{"formula": "rhombohedral Sb2Te3", "sg": "R-3m, #166", "xc": "HSE06+D3", "lattice parameter a [angstrom]": 4.262, "c lattice constant [angstrom]": 30.62, "D_calc [g cm⁻³]": 6.478, "mean nearest-neighbor separation [angstrom]": 3.015, "shortest Te–neighbor distance in the first coordination shell [angstrom]": 2.981, "longest Te–X distance (X = first-shell neighbor) [angstrom]": 3.148, "experiment": "a = 4.26, c = 30.44 Å, density 6.57 g/cm³"}
{"formula": "C10H12O8", "sg": "P-1, #2", "xc": "r2SCAN+D3(BJ)", "lattice parameter a [angstrom]": 4.908, "b-axis length [angstrom]": 7.201, "c lattice constant [angstrom]": 8.591, "D_calc [g cm⁻³]": 1.530, "mean nearest-neighbor separation [angstrom]": 1.167, "shortest C–neighbor distance in the first coordination shell [angstrom]": 1.082}